Computed values

rhombohedral Bi6AuPd3Sb2 (space group R-3), mercury on the gold site, 1 out of 4 by r2SCAN => near-Fermi-level density of states (DOS, window half-width ≈ 0.4 eV) 0.427 states/eV per atom